{"compound": "Sr2Ag3ZnSn4", "space_group": "P-4m2", "method": "r2SCAN meta-GGA", "lightness in the CIE L*a*b* color space": 74, "a*": -4, "color parameter b*": -4, "C* value in CIELAB color space": 5}
{"compound": "BaInSn", "space_group": "P3m1", "method": "r2SCAN meta-GGA", "lightness in the CIE L*a*b* color space": 69, "a*": 6, "color parameter b*": -4, "C* value in CIELAB color space": 7}
{"compound": "ZrBe5", "space_group": "P6/mmm", "method": "r2SCAN meta-GGA", "lightness in the CIE L*a*b* color space": 75, "a*": 1, "color parameter b*": 1, "C* value in CIELAB color space": 1}
{"compound": "La2BiAs", "space_group": "P63/mmc", "method": "r²SCAN+rVV10", "lightness in the CIE L*a*b* color space": 68, "a*": -5, "color parameter b*": 1, "C* value in CIELAB color space": 5}